| Crystal | Symmetry | Functional | Result |
|---|---|---|---|
| Co₈Hf₃Mn | #160 | r2SCAN | absolute local spin moment on Hf including SOC 0.30 Bohr magnetons; absolute local spin moment on Mn including SOC 3.78 Bohr magnetons; total spin moment (SOC included) 13.42 μB per formula unit |
| Ni5Ir3 | Cmmm | r2SCAN | absolute local spin moment on Ir including SOC 0.13 Bohr magnetons; total spin moment (SOC included) 1.82 μB per formula unit |
| PtVSe4 | Cm | r2SCAN+rVV10 | absolute local spin moment on V including SOC 1.22 Bohr magnetons; total spin moment (SOC included) 1.01 μB per formula unit |
| F₆Li₂NiTl₂ | #166 | r2SCAN+U | absolute local spin moment on Ni including SOC 1.76 Bohr magnetons |
| Ag₂Au₈Cr | #2 | r2SCAN | absolute local spin moment on Cr including SOC 3.78 Bohr magnetons |
| AgPbPuO5 | C2/c | r2SCAN | absolute local spin moment on Pu including SOC 0.97 Bohr magnetons |
| Cl₆PaZn | #12 | r2SCAN+rVV10 | absolute local spin moment on Pa including SOC 0.85 Bohr magnetons; total spin moment (SOC included) 0.93 μB per formula unit |
| AmCl₄Li | #88 | r2SCAN | absolute local spin moment on Am including SOC 5.65 Bohr magnetons; total spin moment (SOC included) 5.85 μB per formula unit |